compound  symmetry  system  functional  remark  result
yttrium scandium gallium nitride (Y2Sc3GaN6)  #12  Vac_Sc⁰ (site 2 of 2), relative to the pure elements, supercell of 36 atoms  MACE-MPA-0 (machine-learned potential)  -  defect formation energy 7.13 eV
BaMnAs2O8 (100) surface  #12  4.0 Å thin film  HISS  not the ground state  largest spin moment on one atom 2.338 μB
Co3Si3Ge  #8  -  DFT-HSE06  -  calculated band gap 0.00 eV
zirconium rhenium selenide (ZrReSe4)  #2  Vac_Re⁰, 36-atom simulation cell  HSE06+D3(BJ)  -  density of states within about 0.4 eV of the Fermi level 0.295 states/eV per atom
nickel silicide (Ni2Si)  #59  Vac_Ni⁰ (12-fold site), 36-site supercell, μ_Si at the Si-rich limit  AM05  doubtful: it includes the strain energy of another functional's geometry  defect formation energy 0.37 eV
Sr6Te3S2Se  C2  -  DFT-PBEsol  -  volume 31.8 Å³/atom
TiTaNb2N4  P4mm  -  DFT-r2SCAN  -  calculated band gap 0.00 eV
W2V2S7Se  #8  Va_V⁰ (site 1 of 2), 24-atom simulation cell  HSE12s  doubtful: the cell, or its vacuum, may be too small for this result  net spin moment of the cell 1.02 μB; largest spin moment on one atom 1.324 μB